RPBE gives a (312̄) slab of Fe₃Pd₈ (C2/m) (slab: large) an adsorption energy of atomic oxygen at the GGA-RPBE level of 0.295 eV.

RPBE gives a (101) slab of CaIrSn (Pnma) an adsorption energy of atomic oxygen at the GGA-RPBE level of -0.49 eV, an adsorption energy of atomic carbon at the GGA-RPBE level of 1.51 eV and a RPBE adsorption energy difference E_ads(C) − E_ads(O) of 2.00 eV.

RPBE predicts that a (110) slab of G-phase Hf₆Co₁₆Si₇ has an adsorption energy of atomic oxygen at the GGA-RPBE level of -2.31 eV, an adsorption energy of atomic carbon at the GGA-RPBE level of 0.69 eV and a RPBE adsorption energy difference E_ads(C) − E_ads(O) of 2.997 eV.

RPBE gives a (0001) slab of CeIr₃ (R3̄m) an adsorption energy of atomic oxygen at the GGA-RPBE level of -1.03 eV.

RPBE gives the (11-2) surface of Pt3Sn2Sb4 (Pm) an adsorption energy of atomic oxygen at the GGA-RPBE level of 0.80 eV, a RPBE E_ad(OH) of -0.02 eV and a RPBE-calculated ΔE_ads(O) − ΔE_ads(OH) of 0.82 eV.

RPBE gives the (310) surface of CaCu4Sn2 (I4/mcm) an adsorption energy of atomic oxygen at the GGA-RPBE level of -1.04 eV, a RPBE E_ad(CO) of -1.13 eV and a RPBE-calculated ΔE_ads(O) − ΔE_ads(CO) of 0.09 eV.

RPBE predicts that a (101̄0) slab of Ti₃Co₂Ga₃ (P6̄2m) has an adsorption energy of atomic oxygen at the GGA-RPBE level of -1.91 eV, an adsorption energy of atomic carbon at the GGA-RPBE level of 1.35 eV and a RPBE adsorption energy difference E_ads(C) − E_ads(O) of 3.265 eV.

RPBE predicts that a (100) slab of TbFe₄Al₈ (I4/mmm) has an adsorption energy of atomic oxygen at the GGA-RPBE level of -1.66 eV, an adsorption energy of atomic nitrogen at the GGA-RPBE level of -1.31 eV and a RPBE adsorption energy difference E_ads(N) − E_ads(O) of 0.35 eV.